C adatom on Mo(110) precovered with 7.1 CO per nm², slab area 1.12 × 10⁻¹⁴ cm² per cell by rev-vdW-DF2 (remark: the layer rearranges into a higher form than its reference, and a lower one may exist) → minimum adsorbate–surface C–Mo distance 1.99 Å